Computed values

compound, symmetry, functional, magnetic moment per atom [μ_B/atom]
Al4 Co2 Mn1, "R-3m, no. 166", HISS, 0.51